crystal	symmetry	system	method	zero-frequency dielectric constant ε(0) given to AMSET	effective PO phonon energy ħω_PO [meV]
CsLi2Sb	Pmmn	temperature: 300, carriers: electrons, doping: 19	phonons at Γ and the response to a field (r²SCAN+rVV10)	10.2	13